At the HSE06 level, C migration by the interstitial mechanism in Al2O3 (θ-phase, charge -2) (remark: this method missed its lab check) shows an Em along [0 1 0] of 1.46 eV.
At the r2SCAN level, interstitial C diffusion in hafnium oxide (HfO2) [No. 14] (monoclinic, -2 charge state) shows a migration barrier within the (1 0 0) plane of 2.09 eV and an upper bound for the barrier height of long-range 3-D migration of 2.20 eV.
According to RPA+ on r²SCAN's orbitals, interstitial Mn diffusion in silicon carbide (SiC) (4H, +2 charge state, unpaired electrons: 5) (remark: this method missed its lab check) has a migration energy within the (0 0 1) plane of 2.48 eV.
According to r2SCAN, F migration by the vacancy mechanism in In2O3 (bixbyite, on O's site, paired with a vacancy of O, charge +1) (remark: r2SCAN's barrier changed by -0.48 eV from the smaller supercell to the larger, so it may not be converged in the cell's size; The final single points moved r2SCAN's barrier by +0.17 eV, so it depends on the k-points, or on which electronic state a run finds; At the lowest form or the saddle a carrier is only weakly bound, and spreads over much of the supercell; this method missed its lab check) has a 3D migration barrier of 1.38 eV.
According to HSE06, vacancy-mediated Ca diffusion on the Zn sublattice in zinc telluride (ZnTe) [No. 216] (zinc-blende, -2 charge state) has a 3D migration barrier of 1.56 eV and a highest saddle-point energy for solute jumps of 0.30 eV.
According to r2SCAN, vacancy-mediated S diffusion on the O sublattice in germanium dioxide (GeO2) [No. 136] (rutile, +2 charge state) has a migration barrier within the (0 0 1) plane of 2.17 eV and an upper bound for the barrier height of long-range 3-D migration of 2.60 eV.
At the r2SCAN level, Ti migration by the interstitial mechanism in MgO [Fm-3m] (rock-salt, charge +2, unpaired electrons: 2) (remark: In r2SCAN a form with the displaced host atom further from the guest, or the host further rearranged, lies up to 0.2 eV below the lowest compact form) shows a 3D migration barrier of 0.84 eV.
According to r2SCAN, interstitial P diffusion in boron nitride (BN) [No. 194] (hexagonal, +1 charge state, unpaired electrons: 2) has a migration barrier within the (0 0 1) plane of 0.11 eV.
According to HSE06, vacancy-mediated Se diffusion on the P sublattice in indium phosphide (InP) (zinc-blende, +2 charge state) (remark: The guest and the vacancy have formal charges of one sign, so they may repel, and be kept together only by the definition; this method missed its lab check) has a 3D migration barrier of 2.42 eV.
At the RPA+ on HSE06's orbitals level, Ge migration by the vacancy mechanism in BAs (zinc-blende, on B's site, paired with a vacancy of B, charge -2) (remark: HSE06's own value at that k-point differs by 0.41 eV from that with the cell's usual sampling, so the defect's levels disperse or its state differs; this method missed its lab check) shows a 3D migration barrier of 3.81 eV.
According to RPA+ on HSE06's orbitals, Ge migration by the vacancy mechanism in Si (diamond-cubic, on Si's site, paired with a vacancy of Si, charge 0) (remark: HSE06's own value at that k-point differs by 0.33 eV from that with the cell's usual sampling, so the defect's levels disperse or its state differs; The program warned of gap_may_close; this method missed its lab check) has a 3D migration barrier of 0.57 eV.
At the RPA+ on r²SCAN's orbitals level, interstitial S diffusion in yttrium oxide (Y2O3) (bixbyite, +2 charge state) (remark: this method missed its lab check) shows a 3D migration barrier of 1.28 eV.